Within r2SCAN with HSE06 band edges, Mg_La in Ba2LaBiO6 in C2/m (at the chemical potential limit most favorable to the defect) is found to have a formation energy with Fermi level in mid gap of 0.93 eV.

pyrite-type plumbic oxide in Pa-3 was studied in r²SCAN, where its formation energy equals -0.9 eV/atom. In experiments on PbO2 (plattnerite, P42/mnm), the formation enthalpy is -277.4 kJ/mol (298.15 K).

Mg on In's site in In3AlO6 in R-3 (in the growth that favours it most) was studied in r2SCAN with HSE06 band edges, where its formation energy with Fermi level at valence band top (charge +2) equals 1.11 eV, its formation energy with Fermi level at valence band top (charge 0) equals 1.89 eV and its formation energy with Fermi level at valence band top (charge -1) equals 2.99 eV.

Within HSE06, CoTa2F12 in P-1 is found to have a calculated layer band gap of 5.09 eV.

P diffusing interstitially in carborundum (SiC) (3C, charge state +3) was studied in HSE06 (remark: In r2SCAN a form with the displaced host atom further from the guest, or the host further rearranged, lies up to 0.5 eV below the lowest compact form; this method missed its lab check), where its migration barrier (in all three dimensions) equals 1.84 eV.

Within HSE06, the (Al_Ge + V_O) complex in rutile germanium(IV) oxide is found to have a binding energy (positive if they attract) (Al_Ge(-1) + v_O(+2) → Al_Ge–v_O(+1)) of 0.88 eV and a binding energy (positive if they attract) (Al_Ge(-1) + v_O(0) → Al_Ge–v_O(-1)) of 0.24 eV.

Within HSE06, B_Si in disilicon dinitride oxide (Si2ON2) in Cmc21 (remark: further charges may be stable) is found to have a transition level above valence band (+1/0) of 0.17 eV, a transition level below conduction band (+1/0) of 6.42 eV, a transition level above valence band (0/-1) of 1.06 eV and a transition level below conduction band (0/-1) of 5.53 eV.

Within HSE06, the (Y_Al + V_Al) complex in sapphire (aluminum(III) oxide) (remark: the host may rearrange around Y_Al–v_Al(+3); Y_Al–v_Al can rearrange into a lower defect; shallow levels aren't counted) is found to have a highest stable charge of 3 e.

Within r2SCAN+U, the (010) surface of SrCaCo(PO4)2 in P-1 (ending in O over O (out of PO), half a plane of O, P (out of PO) and Co, from the bulk band edges) is found to have an electron affinity of 3.3 eV.

Within HSE06, the (001) facet of K2PdS2 in Immm (terminated by K over PdS2, from the bulk band edges) is found to have an electron affinity of 0.8 eV.

Ce_Zn in wurtzite-derived Zn3WN4 (Wyckoff position 2a at (0, 0.17, 0), chemical potentials set by the host's decomposition phases) was studied in r2SCAN with HSE06 band edges, where its formation energy with Fermi level at valence band top (charge +2) equals -1.76 eV, its formation energy with Fermi level at valence band top (charge +1) equals -0.23 eV, its formation energy with Fermi level at valence band top (charge 0) equals 2.79 eV and its formation energy with Fermi level at valence band top (charge -1) equals 6.33 eV.

P on Si's site next to P on Si's site in HfSiO4 in I41/amd was studied in r²SCAN (remark: some electrons of P_Si–P_Si(-4) may be the host's own; P_Si–P_Si(-4) may not be converged; some electrons of P_Si(-3) may be the host's own), where its binding energy (positive if they attract) (P_Si(-3) + P_Si(-1) → P_Si–P_Si(-4)) equals -0.19 eV.

Ca on La's site next to a vacancy of La in rhombohedral LaAlO3 in R-3c was studied in HSE06 (remark: the host may rearrange around Ca_La–v_La(+1); a lower state of Ca_La–v_La(+1) may be missing), where its binding energy (positive if they attract) (Ca_La(0) + v_La(+1) → Ca_La–v_La(+1)) equals 1.47 eV.

The (011) facet of Zr3NiIr2GaAl2 in Amm2 (terminated by Ir over Zr) was studied in r²SCAN, where its work function equals 4.0 eV.

The (131) facet of MnAl2 in Cmcm (terminated by MnAl2 over MnAl2) was studied in r²SCAN, where its surface energy equals 1.3 J/m2.

Within HSE06, Cl on S's site next to N on S's site in 2H-MoS2 in P63/mmc (remark: shallow levels aren't counted) is found to have a highest stable charge of 0 e and a lowest stable charge of -1 e.

Nb on Zr's site in Sr2ZrO4 in Pbam was studied in r2SCAN with HSE06 band edges, where its zero phonon line (hole capture at charge 0) equals 3.87 eV, its relaxation energy (hole capture at charge 0) equals 1.29 eV, its mean phonon energy (hole capture at charge 0) equals 60 meV, its lower bound on the Huang Rhys factor (hole capture at charge 0) equals 21.4, its classical barrier to nonradiative capture (hole capture at charge 0) equals 1.29 eV and its emission peak if radiative (hole capture at charge 0) equals 2.58 eV.

N_O in hafnium zirconate (HfZrO4) in P-1 (2i Wyckoff site with reduced coordinates (0.43, 0.17, 0.34)) was studied in r2SCAN with HSE06 band edges (remark: further charges may be stable), where its transition level above valence band (0/-1) equals 2.04 eV and its transition level below conduction band (0/-1) equals 3.34 eV.

The (101) facet of melilite-type Ba2MgGe2O7 (terminated by O (out of GeO) over Ba, 2 O, Ge (out of GeO) and MgO) was studied in r²SCAN, where its filled surface states above valence top equals 0.65 eV and its tensile surface stress averaged over directions equals 0.0 N/m.

Within r²SCAN, a disordered solid solution of CoxRh1−xGa (x = 0.233) in Pm-3m is found to have a mean sizes of spin moments in atomic spheres (Co) of 1.23 μB and a mean sizes of spin moments in atomic spheres (Rh) of 0.07 μB.

Within r²SCAN, the (0001) surface of PuS in R-3m (ending in half a plane of Pu over S) is found to have a tensile surface stress averaged over directions of -0.3 N/m.

Within r2SCAN with HSE06 band edges, V_Y in Y2ScN3 in P-3m1 (at the chemical potential limit most favorable to the defect) is found to have a formation energy with Fermi level in mid gap of 5.83 eV.

Within r2SCAN with HSE06 band edges, Al_N in 4H-aluminium nitride (on the 2a site, fractional coordinates 0, 0, 0.31) (remark: further charges may be stable) is found to have a unpaired electrons (charge -2) of 0.00.

S diffusing interstitially in trisilicon tetranitride (Si3N4) (β-phase, charge state -2) was studied in RPA+ on HSE06's orbitals (remark: this method missed its lab check), where its migration barrier (along [0 0 1]) equals 0.09 eV.

Within HSE06, In_Ga in hexagonal gallium mononitride (remark: shallow levels aren't counted) is found to have an only stable charge of 0 e.

O vacancy in Ba2InTaO6 in Fm-3m was studied in r2SCAN with HSE06 band edges (remark: further charges may be stable), where its transition level above valence band (-1/-2) equals 5.30 eV and its transition level below conduction band (-1/-2) equals 0.58 eV.

The (001) facet of Sr2BiV3O11 in P-1 (terminated by O over O and SrBiO, from the bulk band edges) was studied in r²SCAN, where its electron affinity equals 3.4 eV.

Within HSE06, the (01-1) facet of Yb2(C2O4)(HPO3)2·4H2O in P-1 (terminated by H over OH, from the bulk band edges) is found to have an electron affinity of 4.0 eV.

Within r²SCAN, the (001) facet of Ti3Pt4Bi2Sb2 in I-42m (terminated by half a layer of TiBi2 over 2 Pt) is found to have a work function of 4.2 eV.

Within r2SCAN with HSE06 band edges, V_Hf in Cu2HfSe3 in C2/m (remark: further charges may be stable) is found to have a unpaired electrons (charge 0) of 0.00, a unpaired electrons (charge -1) of 1, a unpaired electrons (charge -2) of 0.00 and a unpaired electrons (charge -3) of 1.

Within r2SCAN with HSE06 band edges, Mg_Al in Ba8Al10O5(BO3)12 in P-1 (2i, frac. coords. 0.4 0.37 0.19, growth conditions minimizing the defect's E_form) (remark: further charges may be stable) is found to have a formation energy with Fermi level in mid gap of -0.04 eV.

The (001) facet of barium hexafluoroantimonate (BaSb2F12) in P-1 (terminated by F over F and F) was studied in r2SCAN+rVV10, where its cleavage energy equals 17.9 meV/Å² and its tensile surface stress averaged over directions equals 0.1 N/m.